Computed values

## GaAs in F-43m, Cu on Ga's site at the Ga core of the 30° Shockley partial, Burgers vector 1/6⟨112⟩, line along ⟨110⟩, glide plane (111), core structure: glide set, with its core atoms paired along the line, one defect per 16.0 Å of line
HSE06 on r2SCAN geometries results
remark: the same calculation in r2SCAN missed its lab check in Si
defect–dislocation binding energy at E<sub>F</sub> = E<sub>V</sub> + 0.42 eV, positive for attraction: 1.38 eV
defect–dislocation binding energy at E<sub>F</sub> = E<sub>V</sub> + 1.27 eV, positive for attraction: -0.03 eV

## Mo in Im-3m, Cu on Mo's site at the 1/2⟨111⟩ screw dislocation, b = 1/2⟨111⟩, line direction ⟨111⟩, defect spacing of 8.1 Å along the line
PBEsol results
remark: the same calculation in r2SCAN missed its lab check in other metals
defect–dislocation interaction energy, with attraction counted as positive: 0.76 eV

## W in Im-3m, Nb on W's site at the 1/2⟨111⟩ screw dislocation, Burgers vector 1/2⟨111⟩, line along ⟨111⟩, one defect per 8.2 Å of line
RPBE on PBEsol geometries results
remark: the same calculation in r2SCAN missed its lab check; only the best place tried, as it's hardly bound or is repelled
defect–dislocation interaction energy, with attraction counted as positive: 0.02 eV

## Nb in Im-3m, interstitial H at the 1/2⟨111⟩ edge dislocation, 1/2⟨111⟩(110) slip system, dislocation line along ⟨112⟩, one defect every 8.0 Å along the dislocation
r2SCAN on PBEsol geometries results
remark: this method missed its lab check in other metals
defect–dislocation interaction energy, with attraction counted as positive: 0.16 eV